Simulation summary

Q: What does PBEsol give for trigonal Ag₂CuAl [P3m1, #156] (-1.6% [112̄0] uniaxial strain) (remark: doubtful)?
A: The mean Fermi speed is 9.288 10⁵ m/s.

Q: What does PBEsol give for rhombohedral ordered MnSe₀.₅Te₀.₅ [R3̄m, #166] (at the lattice parameters of Mn₂STe)?
A: The mean Fermi speed is 2.121 10⁵ m/s and the largest local magnetic moment (spin contribution) is 3.689 μ_B.